Q: What does HSE06 on r²SCAN geometries give for an O atom (bonded to 1 In and 3 Zn; 3.82 Å from the defect) at interstitial H (charge -1; as H on metal; nearest metals Ga at 1.8 Å, Zn at 1.8 Å, Zn at 2.0 Å, Ga at 2.7 Å and In at 3.5 Å) in a-InGaZnO$_4$ (cooling rate 270 K/ps) (remark: such values missed their lab check; a learned potential made the glass; usually not the lowest form at this charge)?
A: The ¹⁷O QCC (C_Q) is -4.99 MHz.